- trigonal BaRu<sub>2</sub>O<sub>6</sub> (space group No. 162), (0001) facet, half a layer of Ba termination above 3 O: r²SCAN vertical relaxation of surface barium (negative towards the centre of the slab) -0.46 Å
- tetragonal SrRuIrAs<sub>2</sub> (space group No. 119), (001) facet, half a layer of Sr termination above As: r²SCAN vertical relaxation of surface strontium (negative towards the centre of the slab) -0.53 Å
- LiSbS2 (space group R-3), (13-44) surface, ending in 0.333333 Li (out of LiSbS2) over Li0.666667SbS2 (out of LiSbS2) and LiSbS2: r²SCAN vertical relaxation of surface lithium (negative towards the centre of the slab) -0.48 Å
- D022 TaAl<sub>3</sub>, (112) facet, TaAl<sub>3</sub> termination above TaAl<sub>3</sub>: r²SCAN vertical relaxation of surface tantalum (negative towards the centre of the slab) -0.08 Å
- Sc2PtCuGa4 (space group Amm2), (100) surface, ending in half a plane of ScCu over Ga: r²SCAN vertical relaxation of surface scandium (negative towards the centre of the slab) -0.43 Å, vertical relaxation of surface copper (negative towards the centre of the slab) -0.45 Å
- cubic Cr<sub>3</sub>Co (space group No. 223), (111) facet, half a layer of Cr termination above Co: r²SCAN vertical relaxation of surface chromium (negative towards the centre of the slab) 0.17 Å
- orthorhombic W<sub>3</sub>Mo (space group No. 71), (011) facet, half a layer of Mo termination above W: r²SCAN vertical relaxation of surface molybdenum (negative towards the centre of the slab) -0.22 Å
- cubic NiTe<sub>2</sub> (space group No. 205), (100) facet, Te termination above Ni: r²SCAN vertical relaxation of surface tellurium (negative towards the centre of the slab) 0.01 Å